Computed values

Q: What does r²SCAN+SOC give for neutral $\mathrm{V_{Cu}}$ (site 1 of 3) in tetragonal Cu3 Mg4 Rh1 (space group P4/mmm, No. 123) (vs. pure elements, 32 atoms/cell) (remark: doubtful: it includes the strain energy of another functional's geometry)?
A: The E$_{form}$ is 0.4 eV.